First-principles data

Zr2VN2 in C2/m, monoclinic, (110) face, 12.3-Å-thick slab; r2SCAN meta-GGA; calculated band gap: 0.0 eV
Sc2SbSe in Pnma, orthorhombic, (001) face, 6.7-Å-thick slab; r2SCAN+SOC; work function: 2.1 eV
Ba2AuO4 in I4/mmm, tetragonal; GGA-PBEsol; elastic constant C33: 215.5 GPa; elastic constant C44: 38.40 GPa; Poisson's ratio (Hill average): 0.304; longitudinal speed of sound in a polycrystal: 4.714 km/s; transverse speed of sound in a polycrystal: 2.502 km/s; elastic Debye temperature: 330.4 K
SnSbTe3 in P21/m, Si substituting for Sb, 1 in 8; r2SCAN+rVV10; lattice constant a: 7.248 Å; lattice constant b: 4.229 Å; lattice constant c: 10.46 Å; mean distance from the doped site to its 6 nearest neighbours: 2.853 Å; change in volume per atom: -1.163 %
La2SeF2Cl2 in R-3m, rhombohedral, nanosheet, 2L; rVV10; hole mass (harmonic mean over directions): 0.629 m_e
AgF3 in Im-3, Cl substituting for F, 1 in 24; TM; density of states within about 0.4 eV of the Fermi level: 0.289 states/eV per atom
Pb4SnSe4Te in Cm, (010) surface, 8.7 Å film; r2SCAN meta-GGA; surface energy: 0.3 J/m2
Mg2ZnO3 in P4/mmm, Bi substituting for Zn, 1 in 8; HSE06 hybrid DFT (remark: doubtful: it includes the strain energy of another functional's geometry); substitution energy: 6.2 eV
NiAuSn2 in Pmmn, orthorhombic, (100) face, 3.8-Å-thick slab; HSE06 hybrid DFT; calculated band gap: 0.0 eV
ZrTi3Pt4Si4 in Pm, monoclinic, neutral Ti-site vacancy (V_Ti) (site 2 of 3), supercell of 24 atoms; r2SCAN meta-GGA; mean outward shift of the defect site's first shell of neighbours: -0.019 Å; largest shift of a host atom: 0.133 Å
Ti5Ge3 in P-31m, trigonal, Sb replacing Ge (Sb_Ge), 1-in-18 replacement; HSE06 hybrid DFT; density of states within about 0.4 eV of the Fermi level: 0.441 states/eV per atom
L12 TaRh3 in Pm-3m, cubic, Sb replacing Rh (Sb_Rh), 1-in-24 replacement; GGA-PBEsol; density of states within about 0.4 eV of the Fermi level: 0.521 states/eV per atom